With r2SCAN, we obtain for ZnCd2Te3 (space group Imm2, No. 44) a compression modulus of 43 GPa.

With r2SCAN+rVV10, we obtain for In2Rb3Sb3 (space group Cmcm, No. 63) a compression modulus of 20 GPa.